First-principles data

With r2SCAN, we obtain for an In_La center in rhombohedral perovskite lanthanum aluminate a minimum In–O interatomic distance in charge state 0 of 2.27 Å, an off-centre displacement of the In atom at charge 0 of 0.20 Å, a minimum In–O interatomic distance in charge state -2 of 2.68 Å and an off-centre displacement of the In atom at charge -2 of 0.01 Å.